Within transition-state theory with Eckart tunneling on ωB97M-V//ωB97X-D3(BJ), the gas-phase protolysis W((CH3)3CN)2(N(CH3)2)2 + N2H4 → W((CH3)3CN)2(N(CH3)2)(NH2NH) + HN(CH3)2 (remark: this method missed its lab check on rates) is found to have a base-10 logarithm of the limiting high-pressure rate constant k_∞ in cm³ molecule⁻¹ s⁻¹ at 100 °C of -20.8, a base-10 logarithm of the limiting high-pressure rate constant k_∞ in cm³ molecule⁻¹ s⁻¹ at 200 °C of -19.8, a base-10 logarithm of the limiting high-pressure rate constant k_∞ in cm³ molecule⁻¹ s⁻¹ at 300 °C of -19.0 and a base-10 logarithm of the limiting high-pressure rate constant k_∞ in cm³ molecule⁻¹ s⁻¹ at 400 °C of -18.5.
Within rev-vdW-DF2//r2SCAN+rVV10, the reaction Zr(SCH3)3* + F* + CH3SH(g) → Zr(SCH3)4* + HF(g) at a top Zr atom (originally bonded to 6 F; already out on the surface, 6.4 Å from its lattice site) on fluorinated (-111) surface of monoclinic ZrO2 with 18.0 F atoms per nm² (in a rebuilt form of the surface, 1.33 nm² cell) (remark: not checked against measurements; a state may be metastable; includes a rearrangement of the surface; the surface has many rebuilt forms, and lower ones may exist; the surface is metastable, as it has a lower form) is found to have a ΔE_rxn for the ligand-uptake step of 0.74 eV.
An O atom (bonded to 2 Ga and 2 Zn; 2.98 Å from the defect) at an O vacancy (charge +2; the missing O was bonded to 3 Ga; nearest metals Ga at 2.1 Å, Ga at 2.1 Å, Ga at 2.6 Å, Ga at 2.8 Å and Zn at 2.9 Å) in amorphous Ga-Zn oxide (Ga:Zn = 2:1) was studied in LAK on r2SCAN geometries (remark: such values missed their lab check; a learned potential made the glass), where its ¹⁷O QCC (C_Q) equals 2.17 MHz.
An O atom (in C2H6AlO; bonded to H and Al, and to La of the surface; accepting 2 H bonds from O) of the adsorbed product of the step O-AlEt2* + H2O → O-AlEt(OH)* + C2H6 (earlier: AlEt3 monomer binds at O-H and loses Et as C2H6) on hydroxyl-terminated hexagonal La2O3(0001) with a surface OH density of 10.0 nm⁻² (coverage 0.83 per nm²) was studied in r2SCAN ΔSCF on r2SCAN+rVV10 geometries (remark: its lab check passed, but had no case like this; one of several forms of this termination; the surface is metastable, as it has a lower form; the substrate's O line converged slowly; the product may have lower forms), where its initial-state part of BE(O 1s) − BE(substrate O 1s) equals 1.83 eV.
the cleavage of the Si–H bond in the Si(SiH3)3–H cluster model of silicon by F⁻ in aqueous solution (1 further explicit water, etchant at 1 mol/L, associative path) was studied in PBE0-D3(BJ)/SMD//B3LYP-D4 (remark: this method missed its lab check; with so few waters the separated reactants lie too high, so the etchant seems too reactive), where its ΔG of the reactant complex vs. separated reactants (25 °C) equals 25.9 kJ mol⁻¹, its G_rel of the 1st TS (forming Si–F bond, 25 °C, zero at separated reactants) equals 31.7 kJ mol⁻¹, its free energy ΔG of the reaction intermediate referenced to infinitely separated reactants (adduct, 25 °C) equals 18.9 kJ mol⁻¹, its relative Gibbs energy of TS2 (Si-H cleavage and H transfer, 25 °C, separated reactants = 0) equals 80.1 kJ mol⁻¹ and its ΔG_PC relative to isolated reactants (T = 25 °C) equals -23.4 kJ mol⁻¹.
a shorted capacitor of polar (Pca21) Hf0.5Zr0.5O2 (001) between O-ended IrO2(100) electrodes (8 cation planes thick, ordered alloy, rutile IrO2 strained to fit the film, abrupt single-domain model, polarization counted from cubic fluorite, with 1/2 O removed and 1/2 F added for each outermost cation at its top interface) was studied in RPBE on r2SCAN+rVV10 geometries (remark: not checked against measurements; an electrode reconstructed; such voltages were far off in lab checks, mostly with the wrong sign), where its built-in voltage (Φ_Bn,top − Φ_Bn,bottom)/q at D = 0 equals -0.39 V.
Within rev-vdW-DF2, the band of the umbrella of CH3 bonded to O (3 modes per cell) at the reacting site before the step O-H* + O-Hf(OMe)3* → (O)2Hf(OMe)2* + MeOH (earlier: Hf(OMe)4 monomer binds at O-H and loses OMe as MeOH) on a-SiO2 (4.1 OH/nm²) (1.5 nm² cell) (remark: such values missed their lab check in r2SCAN+rVV10; one small patch, and a learned potential made the glass) is found to have an intensity-weighted band centre (harmonic) of 1425 cm⁻¹.
Na migration by the vacancy mechanism in ScAl [Pm-3m] (on Sc's site, paired with a vacancy of Sc) was studied in optB86b-vdW on r2SCAN geometries (remark: the same calculation in r2SCAN missed its lab check; the whole cell distorts, so it may depend on the cell's size; an upper bound), where its diffusion activation energy at constant vacancy concentration equals 1.63 eV.
Within r2SCAN+rVV10, ZnO in the flat-layer P6_3/mmc-type hexagonal structure (planarity imposed), 33.3% of cation sites occupied by Mn (stress-free, one quasi-random Zn32Mn16O48 cell) is found to have a unit-cell volume per cation site of 23.28 Å^3, an axial ratio of 1.279 and a net spin magnetization per simulation cell (FM initial moments) of 79.5 μ_B.
Within r2SCAN-D4/SMD//B3LYP-D4, the cleavage of the B–O bond of [BF3-OSiH3]⁻ (a cluster model for borosilicate glass) by OH⁻ in water (3 further explicit waters, etchant at 1 mol/L, direct path with no adduct) (remark: this method missed its lab check; the change with temperature is unreliable; continuum solvation is poor at so high a charge) is found to have a log10(k_Eyring/s⁻¹) per bond at 80 °C with 1 mol/L etchant of -15.1.
An aluminum atom occupying a zirconium lattice site next to an aluminum atom occupying a zirconium lattice site in baddeleyite (zirconium oxide) (charge -1, spin 1/2, about C1 symmetry, nucleus: O with 1 Al at 1.96 Å and 2 Zr at 2.02 to 2.04 Å, 2.54 Å from the atom with the most spin) was studied in r2SCAN on HSE06 geometries (remark: this charge is never the stable one; in a test radical the isotropic part was over 25% off the all-electron value), where its ¹⁷O A_iso equals -7.89 MHz and its ¹⁷O anisotropic hfi parameter (A∥ − a)/2 equals -6.93 MHz.
Within r²SCAN, a chlorine interstitial defect next to a substitutional germanium dopant in diamond cubic elemental silicon [Fd-3m, No. 227] (net spin 0 μB at charge +1 and 1 μB at charge 0) (remark: the pair isn't bound at some charges; depends on the cell's size; this method missed its lab check) is found to have a charge-state transition level (+/0) referenced to the VBM of 0.74 eV and a charge-state transition level (+/0) under the CBM of 0.03 eV.
Within ωB97M-V/C-PCM//B3LYP-D4, In–Sb bond oxidation in InCl2(H2O)-SbH2 (InSb cluster model) by aqueous H2O2 (3 further explicit waters, etchant at 1 mol/L, multistep oxidation) (remark: this method missed its lab check; includes the metal's uptake of water; the metal may hold too few waters) is found to have a first transition-state Gibbs energy referenced to infinitely separated reactants (indium–oxygen bond formation and 2 hydrogen transfers, 25 °C) of 60.2 kJ mol⁻¹, a ΔG of the intermediate vs. separated reactants (bond intact, new ligand other than H2O on the metal, 25 °C) of 52.3 kJ mol⁻¹ and a relative free energy ΔG of transition state 2 (Sb–O formation with rupture of In–Sb and O–O) at 25 °C with the separated reactants taken as zero of 112.3 kJ mol⁻¹.
beryllium- and hafnium-codoped wurtzite GaN, with 16.7% and 16.7% of cation sites occupied, respectively (stress-free, one quasi-random Ga32Be8Hf8N48 cell) was studied in r2SCAN+rVV10, where its volumetric mass density equals 6.771 g/cc, its effective polar phonon frequency normal to the c axis equals 528 cm⁻¹ and its effective frequency of polar phonons polarized along c equals 444 cm⁻¹.
a shorted capacitor of polar (Pca21) Hf0.5Zr0.5O2 (001) between O-ended RuO2(100) electrodes (8 cation planes thick, ordered alloy, rutile RuO2 strained to fit the film, abrupt single-domain model, polarization counted from cubic fluorite, with 1/2 O added for each outermost cation at its top interface, polarized away from the top interface, planes counted from the interface that the polarization points away from) was studied in r2SCAN+rVV10 (remark: not checked against measurements; the film became distorted at an interface), where its mean Bader charge per cation in cation plane 1 equals 2.65 e, its mean Bader charge per cation in cation plane 2 equals 2.68 e, its mean Bader charge per cation in cation plane 3 equals 2.67 e, its mean Bader charge per cation in cation plane 4 equals 2.67 e, its mean Bader charge per cation in cation plane 5 equals 2.67 e and its mean Bader charge per cation in cation plane 6 equals 2.67 e.
Within r²SCAN, an In atom (bonded to 5 O; to 4 O without the defect; 2.59 Å from the defect) at interstitial H (charge +1; as a hydroxyl; nearest metals Ga at 2.3 Å, Zn at 2.5 Å, In at 2.6 Å, Ga at 3.0 Å and In at 3.2 Å) in amorphous oxide with a metal composition of In:Ga:Zn = 2:3:1 (remark: such values missed their lab check, which had only other elements; a learned potential made the glass) is found to have a ¹¹⁵In NMR quadrupolar coupling parameter C_Q of -215 MHz and an electric field gradient asymmetry parameter of 0.80.
Within HSE06 ΔSCF on r2SCAN+rVV10 geometries, a surface Hf atom (bonded to 7 O, and to F of the adsorbate; 4.5 Å below the adsorbate-free surface's top heavy atom) beside reacted ClF3 (split into ClF2 (on Hf) and F (on Hf)) on F/a-HfO2 at 6.7 F atoms nm⁻² (coverage 0.84 per nm²) (remark: its lab check passed, but had no case like this; one small patch, and a learned potential made the glass; the surface is metastable, as it has a lower form; its calibration, in a metal, may not carry over; other products may be lower; less sure for a transition metal in a compound) is found to have a binding energy E_b of the hafnium 4f7/2 level with respect to the vacuum level of the surface without adsorbates (calibrated to one measured line) of 22.04 eV.
Within r2SCAN+rVV10, the reaction GaCl(g) + H* → GaHCl* (insertion in a surface bond) at a surface In atom on hydrogen-covered InN(0001) (H on three top atoms in four, 1.30 nm² cell) is found to have a R(Ga-In) in the transition-state geometry, new bond of 3.12 Å, a R(Ga-H) in the transition-state geometry, new bond of 1.56 Å, a d(In–H) at the TS (bond cleaved) of 3.37 Å and a lower bound on the imaginary vibrational wavenumber of the transition state of 110 cm⁻¹.
Within r²SCAN, polar orthorhombic ZrO2 (S.G. 29, Pca21), 1.56% O site vacancies, uncompensated (clamped to the polar phase's (111) plane at 0% biaxial strain, in its own lowest orientation, Zr32O63 cell) (remark: not checked against measurements) is found to have a film energy relative to the polar orthorhombic phase (Pca2_1) film of 0.0 meV per formula unit.
Within r2SCAN on r2SCAN+rVV10 geometries, a C atom (bonded to 2 H and 2 C) of intact adsorbed CpH on Ir(111), with a quarter layer of O in fcc hollows (2×2) (coverage 0.98 per nm²) (remark: a bond of the surface opens) is found to have a ground-state q_Bader(C) of 0.01 e, a QTAIM charge of C in the presence of the core hole, including the hole's charge of -1.07 e and a gain in QTAIM electron population of the adsorbate due to the core hole (exaggerates the charge transfer) of 0.61.
Within r2SCAN on HSE06 geometries, a tungsten atom occupying a gallium lattice site in alpha-gallium mononitride (charge +2, spin 1/2, about Cs symmetry, nucleus: N with 1 W at 1.94 Å and 3 Ga at 2.03 Å, 1.94 Å from the atom with the most spin) (remark: in a test radical the isotropic part was over 25% off the all-electron value) is found to have a ¹⁴N isotropic hyperfine coupling constant of 0.26 MHz and a ¹⁴N anisotropic hyperfine constant b (A∥ = a + 2b) of 2.50 MHz.
A hydrogen interstitial defect next to an oxygen atom occupying a phosphorus lattice site in zinc-blende gallium monophosphide [F-43m, No. 216] (charge 0, C3v symmetry) was studied in HSE06 at r2SCAN's lattice (remark: the cell may be too small), where its H–Ga bond length at the defect (64-site supercell, single k-point) equals 1.533 Å and its O–H bond length at the defect (64-site supercell, single k-point) equals 1.955 Å.
A Ga atom (bonded to 4 O; 3.82 Å from the defect) at an O vacancy holding one H (charge -1; as H on metal; the missing O was bonded to 2 Ga and 1 Zn; nearest metals Ga at 1.5 Å, Ga at 1.5 Å, Zn at 2.1 Å, Zn at 3.5 Å and Zn at 3.6 Å) in amorphous In-Ga-Zn oxide (In:Ga:Zn = 1:4:1) was studied in r²SCAN (remark: such values missed their lab check; a learned potential made the glass; metals trap two of the electrons, and in HSE06 such forms are almost never as stable as charge +1), where its quadrupole interaction constant C_Q of the ⁷¹Ga nucleus equals 21.7 MHz and its electric field gradient asymmetry parameter equals 0.35.
the reaction Si3H8* → SiH3SiH2SiH2* + H* on Si-terminated PtSi(011) (axes b < a < c) precovered with 5.1 F per nm² (1.58 nm² cell) was studied in harmonic transition-state theory on optB88-vdW//rev-vdW-DF2 (remark: the same calculation in rev-vdW-DF2 missed its lab check on clean surfaces' barriers), where its log10 of the backward rate constant in site⁻¹ s⁻¹ at 300 °C and unit coverages equals 9.4.